DFT results

With hybrid DFT (HSE06), we obtain for rhombohedral CdTiSb2 (No. 160) a calculated band gap of 0.00 eV. With MS2, we obtain for tetragonal Cu2FCl (No. 123) (remark: doubtful) a D(E) averaged from about 0.2 eV below to about 0.2 eV above E_F of 0.039 states/eV per atom. Calculations on Cd4S2SeTe (Cm) (+1.5% uniaxial strain along [010]) with Stillinger-Weber (force field) yield a total energy per atom referenced to zero strain of 1.438 meV atom⁻¹ and a uniaxial normal stress (compression negative) of 1.103 GPa. With DFT (PBE), we obtain for a nanosheet of ScSbSeSTe (+1% biaxial strain in its plane) (remark: doubtful) an IP of 6.13 eV. Calculations on monoclinic ordered AlP0.8As0.2 (No. 8) with DFT (r2SCAN) yield a ΔH_f of -0.72 eV per atom. With PET-OMat-S (machine-learned potential), we obtain for rhombohedral InBN2 (No. 160) a volume per atom of 10.8 Å3/atom. Calculations on TiWCo6 (P4/mmm) (+1.5% biaxial strain in the (001) plane) with EAM (force field) yield a total energy per atom referenced to zero strain of 0.273 meV atom⁻¹ and an average in-plane stress (tensile positive) of 0.053 GPa. With DFT (PBE), we obtain for rhombohedral ordered GaSb0.25As0.75 (No. 160) a calculated density of 5.125 g/cm³, a mean nearest-neighbour distance of 2.510 Å, a lattice parameter a of 4.152 Å, a c of 40.71 Å and an average Sb-site bond length (4 nearest neighbors) of 2.624 Å.